alpha-Al2O3, substitutional Rh impurity at the Al site, charge +1, spin 1/2, about C1 symmetry, nucleus: O with 3 Al at 1.86 to 2.00 Å and 1 Rh at 1.95 Å, 1.95 Å from the atom with the most spin / DD-PBE0 on HSE06 geometries / ¹⁷O A_iso: -5.99 MHz / ¹⁷O anisotropic hfi parameter (A∥ − a)/2: -8.70 MHz / ¹⁷O quadrupolar coupling constant CQ: -5.10 MHz / local spin population from Voronoi analysis: 0.039 electrons
hexagonal La2O3 (space group P-3m1), Mn on La's site, charge +1, spin 3/2, about Cs symmetry, nucleus: O with 1 Mn at 1.79 Å and 3 La at 2.55 to 2.70 Å, 1.79 Å from the atom with the most spin, mean of 2 alike / DD-PBE0 on HSE06 geometries (remark: this charge is never the stable one) / ¹⁷O A_iso: -4.68 MHz / ¹⁷O anisotropic hfi parameter (A∥ − a)/2: 7.22 MHz / ¹⁷O quadrupolar coupling constant CQ: -4.75 MHz / local spin population from Voronoi analysis: 0.053 electrons
C-type Y2O3, substitutional Zn impurity at the Y site, charge +1, spin 1, on the Y site with 6 O at a mean 2.28 Å, about C2 symmetry, nucleus: O with 3 Y at 2.26 to 2.36 Å, with the most spin, mean of 2 alike / r²SCAN on HSE06 geometries (remark: a lower, rearranged state exists; in a test radical the isotropic part was over 25% off the all-electron value) / ¹⁷O A_iso: -42.1 MHz / ¹⁷O anisotropic hfi parameter (A∥ − a)/2: -54.6 MHz
baddeleyite (ZrO2), defect pair of a substitutional Al impurity at the Zr site and a substitutional Ga impurity at the Zr site, charge -1, spin 1/2, about C1 symmetry, nucleus: O with 1 Al at 1.95 Å and 2 Zr at 2.04 to 2.05 Å, 2.38 Å from the atom with the most spin / PBEsol on HSE06 geometries (remark: this charge is never the stable one) / ¹⁷O A_iso: -18.1 MHz / ¹⁷O anisotropic hfi parameter (A∥ − a)/2: -23.7 MHz / ¹⁷O quadrupolar coupling constant CQ: -1.79 MHz / local spin population from Voronoi analysis: 0.150 electrons
monoclinic Ga2O3, defect pair of a substitutional Mg impurity at the Ga site and a substitutional Sn impurity at the Ga site, charge +1, spin 1/2, on the Ga site with 6 O at a mean 2.00 Å and the Ga site with 6 O at a mean 2.00 Å, about C1 symmetry, nucleus: O with 3 Ga at 1.85 to 1.93 Å, 2.76 Å from the atom with the most spin / HSE06 hybrid DFT / ¹⁷O A_iso: -5.14 MHz / ¹⁷O anisotropic hfi parameter (A∥ − a)/2: -6.00 MHz / ¹⁷O quadrupolar coupling constant CQ: 6.65 MHz / electric field gradient asymmetry parameter: 0.13 / local spin population from Voronoi analysis: 0.031 electrons / PAW-sphere s spin population of the atom: 0.001 electrons
hafnon (HfSiO4), defect pair of a substitutional P impurity at the Si site and a substitutional Y impurity at the Hf site, charge +1, spin 1/2, about Cs symmetry, nucleus: O with 1 Si at 1.60 Å and 2 Hf at 2.13 to 2.29 Å, 2.67 Å from the atom with the most spin, mean of 2 alike / HSE06 hybrid DFT / ¹⁷O A_iso: -3.06 MHz / ¹⁷O anisotropic hfi parameter (A∥ − a)/2: -9.90 MHz / local spin population from Voronoi analysis: 0.055 electrons / PAW-sphere s spin population of the atom: 0.001 electrons / integrated p spin density inside the atomic PAW sphere: 0.050 electrons
ferroelectric orthorhombic HfO2, substitutional W impurity at the Hf site, charge +1, spin 1/2, about C1 symmetry, nucleus: O with 1 W at 2.06 Å and 3 Hf at 2.16 to 2.30 Å, 2.06 Å from the atom with the most spin / HSE06 hybrid DFT (remark: the electron may be partly the host's own) / ¹⁷O A_iso: 0.76 MHz / ¹⁷O anisotropic hfi parameter (A∥ − a)/2: -4.85 MHz / ¹⁷O quadrupolar coupling constant CQ: -2.22 MHz / electric field gradient asymmetry parameter: 0.77 / local spin population from Voronoi analysis: 0.038 electrons / integrated p spin density inside the atomic PAW sphere: 0.011 electrons
HfZrO4 (space group Pc), Sr on Hf's site next to W on Hf's site, polar orthorhombic phase, Hf and Zr in alternate (001) planes, charge +1, spin 1/2, about C1 symmetry, nucleus: O with 1 O at 2.08 Å, 2 Zr at 2.20 to 2.33 Å and 2 Hf at 2.21 to 2.24 Å, 2.08 Å from the atom with the most spin / PBEsol on HSE06 geometries (remark: this charge is never the stable one) / ¹⁷O A_iso: -51.1 MHz / ¹⁷O anisotropic hfi parameter (A∥ − a)/2: -54.5 MHz / ¹⁷O quadrupolar coupling constant CQ: -4.93 MHz / local spin population from Voronoi analysis: 0.343 electrons
anatase (TiO2), substitutional Co impurity at the Ti site, charge 0, spin 1/2, about C2v symmetry, nucleus: O with 1 Co at 1.88 Å and 2 Ti at 1.94 to 2.00 Å, 1.88 Å from the atom with the most spin, mean of 2 alike / DD-PBE0 on HSE06 geometries (remark: a lower, rearranged state exists) / ¹⁷O A_iso: -7.48 MHz / ¹⁷O anisotropic hfi parameter (A∥ − a)/2: -6.78 MHz / ¹⁷O quadrupolar coupling constant CQ: -5.80 MHz / local spin population from Voronoi analysis: 0.020 electrons
tetragonal rutile SnO2, substitutional Ir impurity at the Sn site, charge +2, spin 1/2, about D2h symmetry, nucleus: O with 1 Ir at 1.87 Å and 2 Sn at 2.24 Å, 1.87 Å from the atom with the most spin, mean of 2 alike / HSE06 hybrid DFT / ¹⁷O A_iso: 8.18 MHz / ¹⁷O anisotropic hfi parameter (A∥ − a)/2: 18.4 MHz / ¹⁷O quadrupolar coupling constant CQ: -3.32 MHz / electric field gradient asymmetry parameter: 0.53 / local spin population from Voronoi analysis: -0.033 electrons / PAW-sphere s spin population of the atom: -0.001 electrons
wurtzite AlN, defect pair of a substitutional B impurity at the Al site and a substitutional O impurity at the N site, charge 0, spin 1/2, about Cs symmetry, nucleus: O with 3 Al at 1.82 to 1.83 Å, part of the defect, 2.96 Å from the atom with the most spin / HSE06 hybrid DFT / ¹⁷O A_iso: -0.31 MHz / ¹⁷O anisotropic hfi parameter (A∥ − a)/2: -0.24 MHz / ¹⁷O quadrupolar coupling constant CQ: 3.32 MHz / electric field gradient asymmetry parameter: 0.02 / local spin population from Voronoi analysis: 0.002 electrons
Mg1 O1 (space group Fm-3m), defect pair of a substitutional Al impurity at the Mg site and a substitutional B impurity at the Mg site, charge +1, spin 1/2, about Cs symmetry, nucleus: O with 1 B at 1.53 Å and 5 Mg at 2.09 to 2.38 Å, 1.53 Å from the atom with the most spin / r²SCAN on HSE06 geometries (remark: in a test radical the isotropic part was over 25% off the all-electron value) / ¹⁷O A_iso: -68.8 MHz / ¹⁷O anisotropic hfi parameter (A∥ − a)/2: -5.97 MHz